Computed values

[r2SCAN+rVV10] clean Cu(111) surface, C atom (bonded to 2 H, N and C; one of 4 alike) of intact adsorbed Hf(NEtMe)4, surface concentration Γ = 0.67 nm⁻²: shortest C–H bond = 1.10 angstrom, maximum C–H bond length = 1.11 angstrom, C-N bond distance = 1.45 angstrom, C–C bond length = 1.51 angstrom, vertical distance above the highest heavy atom of the adsorbate-free surface = 3.3 angstrom